Calculated properties

Task: estimate the DFT (r2SCAN) result for La$_3$Al$_2$ (Immm).
Answer: ρ$_{calc}$ 5.34 g/cm³, formation energy ΔE$_{cp}$ relative to the most competing phases 10 meV per atom, cohesive energy of the solid 4.17 eV per atom and DOS at the Fermi level 0.62 per eV per atom